Computed values

Ca8Au2N3 (C2/m) / r2SCAN / hyperbolic bandwidth 0.00 eV / mean imaginary part of the interband dielectric function from 800 to 2500 nm 16
Nb4PtC2 (Cmcm) / r2SCAN / hyperbolic bandwidth 0.00 eV / mean imaginary part of the interband dielectric function from 800 to 2500 nm 53
Ba3Rh7In2 (R-3m) / r2SCAN / hyperbolic bandwidth 0.00 eV / mean imaginary part of the interband dielectric function from 800 to 2500 nm 46
SrCu2Al2 (I4/mmm) / r2SCAN / hyperbolic bandwidth 0.00 eV / mean imaginary part of the interband dielectric function from 800 to 2500 nm 25
SrPdAu2Ge (Imm2) / r2SCAN / hyperbolic bandwidth 0.00 eV / mean imaginary part of the interband dielectric function from 800 to 2500 nm 25
Rb3Ag2HgCl9 (P-3m1) / r2SCAN+rVV10 / hyperbolic bandwidth 0.00 eV / mean imaginary part of the interband dielectric function from 800 to 2500 nm 4.9
BaRh2GaAs (I4mm) / r2SCAN / hyperbolic bandwidth 0.00 eV / mean imaginary part of the interband dielectric function from 800 to 2500 nm 20
Rb2Pd3P2 (C2) / r2SCAN+rVV10 / hyperbolic bandwidth 0.41 eV / mean imaginary part of the interband dielectric function from 800 to 2500 nm 12
CaIn2Ge (P4/mmm) / r2SCAN / hyperbolic bandwidth 0.00 eV / mean imaginary part of the interband dielectric function from 800 to 2500 nm 28
Sr3AuZn (Pmmn) / r2SCAN / hyperbolic bandwidth 0.00 eV / mean imaginary part of the interband dielectric function from 800 to 2500 nm 32
Ca3Ni2Si4 (C2/m) / r2SCAN / hyperbolic bandwidth 0.56 eV / mean imaginary part of the interband dielectric function from 800 to 2500 nm 21
Rh2CuZn (P4/mmm) / r2SCAN / hyperbolic bandwidth 0.00 eV / mean imaginary part of the interband dielectric function from 800 to 2500 nm 36
Ba2Pd4GaSn (P-3m1) / r2SCAN / hyperbolic bandwidth 0.19 eV / mean imaginary part of the interband dielectric function from 800 to 2500 nm 13
Y4PdAg2Ga (R-3m) / r2SCAN / hyperbolic bandwidth 0.00 eV / mean imaginary part of the interband dielectric function from 800 to 2500 nm 29
Cu4GaSn (Cmcm) / r2SCAN / hyperbolic bandwidth 0.00 eV / mean imaginary part of the interband dielectric function from 800 to 2500 nm 53
Mg4HfNb3N8 (R-3m) / r2SCAN / hyperbolic bandwidth 0.58 eV / mean imaginary part of the interband dielectric function from 800 to 2500 nm 4.3
Cr2RhIr (Cmmm) / r2SCAN / hyperbolic bandwidth 0.00 eV / mean imaginary part of the interband dielectric function from 800 to 2500 nm 56
Sc5IrCu4 (P4/mmm) / r2SCAN / hyperbolic bandwidth 0.00 eV / mean imaginary part of the interband dielectric function from 800 to 2500 nm 23
Sr2Mg3Rh2 (C2/m) / r2SCAN / hyperbolic bandwidth 0.00 eV / mean imaginary part of the interband dielectric function from 800 to 2500 nm 33
La8MgAl2 (Immm) / r2SCAN / hyperbolic bandwidth 0.00 eV / mean imaginary part of the interband dielectric function from 800 to 2500 nm 54
MgRh2Si (P4/mmm) / r2SCAN / hyperbolic bandwidth 0.00 eV / mean imaginary part of the interband dielectric function from 800 to 2500 nm 20
Pd2TaAl (P4/mmm) / r2SCAN / hyperbolic bandwidth 0.00 eV / mean imaginary part of the interband dielectric function from 800 to 2500 nm 27
Mg2Ag5Sn2 (Amm2) / r2SCAN / hyperbolic bandwidth 0.00 eV / mean imaginary part of the interband dielectric function from 800 to 2500 nm 44
Sr2MgIn2 (C2/m) / r2SCAN / hyperbolic bandwidth 0.00 eV / mean imaginary part of the interband dielectric function from 800 to 2500 nm 25